Calculated properties

Within HSE06, AlB2-type tantalum diboride (space group P6/mmm) (biaxially strained by -1.2% in the (10$\bar{1}$0) plane) is found to have a theoretical band gap of 0.0 eV. Experimentally, unstrained TaB2 (P6/mmm) has a band gap of 0 eV (metallic, no gap).

Au$_4$MgSn (space group F$\bar{4}$3m) was studied in OFR2, where its theoretical band gap equals 0.0 eV.